| Compound | Symmetry | System | Theory | Remark | Result |
|---|---|---|---|---|---|
| MgPtAs | F-43m | (110) surface, 6.4 Å film | DFT (r2SCAN) | - | mean NN distance 2.535 Å; height difference between the highest and lowest nuclei in the film 4.316 Å; shortest interatomic distance d_min 2.485 Å |
| ReBe₂ | - | (101̄0)-oriented film, about 11 Å thick, with Ga for the outermost Be | hybrid DFT (HSE06) | - | density of states N(E) averaged over approximately EF ± 0.2 eV 0.274 states/eV per atom |
| Al₂Ga₃P₄Sb | #8 | (0 1 0) face, 5.9 Å film | DFT (LDA) | - | ionization energy 5.48 eV |
| Sn₅InY₈ | #82 | Yᵢ[0], 28-atom cell | DFT (r2SCAN) | doubtful: the average over energy may be far from the value at the Fermi level itself, and can even change the other way | density of states N(E) averaged over approximately EF ± 0.4 eV 0.515 states/eV per atom |
| TiCdCs₂O₄ | #82 | - | DFT (r2SCAN) | - | median energy of optical excitations 8.362 eV |
| Cu₂AgAu₄ | #55 | Cu_Au[0] (11-fold site), 28-atom cell, from the pure elements | MACE-MPA-0 (machine-learned potential) | - | defect formation enthalpy ΔHf 0.32 eV |
| AlNb₂C MAX phase | - | Cr_Al, 1 in 8 | hybrid DFT (HSE06) | - | density of states N(E) averaged over approximately EF ± 0.4 eV 0.323 states/eV per atom; spin polarization near the Fermi level 5.63 %; total magnetic moment per cell 3.315 μ_B; maximum atom-resolved spin moment 3.897 μ_B |
| SrNi2P2 | I4/mmm | (100) surface, 11.7 Å film | DFT (r2SCAN) | - | surface energy σ 1.07 J/m² |
| Ta₂PtS₄Se₂ | #12 | atomically thin sheet, 2 layers | HSE06+D3(BJ) | - | density of states N(E) averaged over approximately EF ± 0.2 eV 0.115 states/eV per atom |
| Sc₇ZrMg₆ | #38 | - | PET-MAD-S 1.6 (machine-learned potential) | doubtful: the reference from which the result counts may be unsound | enthalpy of mixing ΔH_mix from the I4/mmm end members Mg₃Zr₄ and Mg₃Sc₄ -0.847 meV per atom |
| SnPbSr₂O₆ | #14 | - | DFT (r2SCAN) | - | calculated largest energy gap near the Fermi level 1.588 eV; calculated energy of the lowest unoccupied state relative to the highest occupied state 1.588 eV |
| MgSr₂Sb₂ | #36 | (1 0 0) face, 7.1 Å film | hybrid DFT (HSE06) | - | calculated energy band gap 0.76 eV |
| Zr3IrGa5 | P31m | - | DFT (r2SCAN) | - | lattice parameter a 6.676 Å; lattice constant c 4.042 Å |
| MoTaSe₄ | #6 | atomically thin sheet, 2 layers | rVV10 | - | density of states N(E) averaged over approximately EF ± 0.2 eV 0.610 states/eV per atom |
| InHg₂RbTe₄ | #23 | (0 1 0) face, 8.8 Å film | hybrid DFT (HSE06) | - | calculated energy band gap 2.68 eV |
| NbZrHf₆N₈ | #156 | C_N (site 7 of 8), 12.5% C | WC | - | density of states N(E) averaged over approximately EF ± 0.4 eV 0.260 states/eV per atom |
| Pb3TiSn2O9 | P3m1 | neutral Pb vacancy (site 1 of 3), 30-atom cell, from the pure elements | DFT-PBEsol | doubtful: the cell isn't fully relaxed | defect formation enthalpy ΔHf 4.99 eV |
| Al₃InAs₃Sb | #8 | (0 1 0) face, 8.3 Å film | DFT (LDA) | - | EA 4.18 eV |
| Mn7P4 | P-6m2 | neutral C interstitial, 33-atom cell | DFT (LDA) | - | density of states N(E) averaged over approximately EF ± 0.4 eV 0.751 states/eV per atom; spin polarization near the Fermi level -7.23 %; total magnetic moment per cell 37.39 μ_B; maximum atom-resolved spin moment 3.639 μ_B |
| ZrS₂ | #166 | atomically thin sheet, 5 layers | HSE06+D3 | - | calculated direct band gap 2.574 eV |
| Mn₃Nb₂Ti | #123 | - | mBEEF | - | net magnetization 0.00 Bohr magnetons per atom |
| Rh2CuAl | Fm-3m | (110) surface, 10.4 Å film | hybrid DFT (HSE06) | doubtful: it includes the strain energy of another functional's geometry | surface energy σ 2.03 J/m² |
| MoReS4 | Pm | sheet, 2 layers | rVV10 | - | ionization energy 4.84 eV |
| TiTa2W4 | C2/m | (001) surface, 14.2 Å film | optPBE-vdW | doubtful: it includes the strain energy of another functional's geometry | surface energy σ 3.42 J/m² |